We ran HSE06@PBE on ordered SnS$_{0.2}$Se$_{1.8}$ (space group P3m1) and found that its computed minimum direct energy gap is 1.348 eV. We ran DFT-r2SCAN on Cs$_{2}$NaMnF$_{6}$ (space group Fm$\bar{3}$m) and found that its computed energy band gap is 0.0 eV.